1. AlGa₂BSb₄ (P-42m): HSE06 (remark: doubtful: it includes the strain energy of another functional's geometry) formation energy -0.01 eV atom⁻¹
2. KCdAs (P4/nmm): PBEsol formation energy -0.41 eV atom⁻¹
3. Mg2CaBN3 (P63/mmc): r2SCAN formation energy -0.97 eV atom⁻¹
4. Fe₂Sr₂OS₂F₂ (I4/mmm): HSE06 formation energy -2.42 eV atom⁻¹
5. Pb₂BaO₃ (Immm): HSE06 formation energy -1.38 eV atom⁻¹
6. TiTeH₂ (R-3m): TM (remark: doubtful: it includes the strain energy of another functional's geometry) formation energy -0.50 eV atom⁻¹
7. Y₂C (P-3m1): r2SCAN formation energy -0.44 eV atom⁻¹
8. HgCd₂S₂Te (Imm2): TPSS formation energy -0.39 eV atom⁻¹
9. Cu₃AuMg₂ (R-3m): LAK formation energy -0.17 eV atom⁻¹
10. MgNbPt2 (P4/mmm): LDA formation energy -0.79 eV atom⁻¹
11. Cu₄NiTa (F-43m): r²SCAN+rVV10 formation energy 0.04 eV atom⁻¹
12. Y₃CuN (Pm-3m): TM formation energy -0.65 eV atom⁻¹
13. ZnAu₂Sb (R3m): PBEsol formation energy -0.05 eV atom⁻¹
14. YPd4Ag (F-43m): MS2 formation energy -0.54 eV atom⁻¹
15. AlInLi₂Te₄ (I-4): WC (remark: doubtful: it includes the strain energy of another functional's geometry) formation energy -0.62 eV atom⁻¹
16. InPO4 (I-4): optB86b-vdW (remark: doubtful: it includes the strain energy of another functional's geometry) formation energy -2.04 eV atom⁻¹